DFT results

## amorphous Ta73Zr27 oxide
DFT (r2SCAN) results
remark: a learned potential made the glass
low-frequency dielectric constant: 20.7

## amorphous Hf<sub>0.7</sub>Sr<sub>0.3</sub>O<sub>1.7</sub>
DFT (r2SCAN) results
remark: a learned potential made the glass
low-frequency dielectric constant: 17.0